DFT (PBE) predicts that TiZrSr₂O₆ [I4/m, #87] has a volume of 13.2 Å³/atom. DFT (PBEsol) gives VPtGeSi [Pm, #6] (+3% (001) biaxial strain) a volume of 15.4 Å³/atom. DFT (PBEsol) gives Sn₃Se₂Te [I4/mmm, #139] (-2% (100) biaxial strain) a volume of 27.3 Å³/atom. MACE-MPA-0 (machine-learned potential) predicts that Al₂CuAg₂Ir [P-4m2, #115] (under 4 GPa pressure) has a volume of 17.6 Å³/atom. SevenNet-0 (machine-learned potential) predicts that Zr₄Hf₂CN₅ [P3m1, #156] has a volume of 12.2 Å³/atom. DFT (PBE) predicts that GaInSc₂O₆ [R3, #146] (-1.5% (10-10) biaxial strain) has a volume of 11.6 Å³/atom. PBE+D3(BJ) gives GaCuSSe [P-6m2, #187] a volume of 20.2 Å³/atom. DFT (LDA) predicts that MoCo [Pm-3m, #221] (remark: doubtful) has a volume of 12.6 Å³/atom.